crystal & system & theory & remark & result \\
\hline
Si(111), with one H on each top Si atom, after 5.2 exchanges per nm² of H for Br & one impact of a neutral 25 eV Ar atom, incident along the normal, aimed at a point 0.1 Å from the highest Si atom, on a line that passes 0.11 Å from H 1.5 Å above the top and 0.10 Å from Si at the top, slab at 0 K & r²SCAN molecular dynamics & one trajectory, not a mean & kinetic energy of the remaining atoms at the end of the simulation (367 fs) 6.06 eV; ΔE$_{pot}$(t$_{end}$ = 367 fs) 9.00 eV; final energy loss to the surrounding solid through damping after 367 fs 7.58 eV \\
clean (0001) face of α-Al$_{2}$O$_{3}$ & one impact of a neutral 25 eV Ar atom, incident along the normal, on a line that passes 0.74 Å from O 0.1 Å below the top and 1.36 Å from Al at the top, slab at 0 K & r²SCAN molecular dynamics & the total energy wasn't well conserved; one trajectory, not a mean & kinetic energy of the remaining atoms at the end of the simulation (216 fs) 7.42 eV; ΔE$_{pot}$(t$_{end}$ = 216 fs) 8.36 eV; final energy loss to the surrounding solid through damping after 216 fs 6.95 eV \\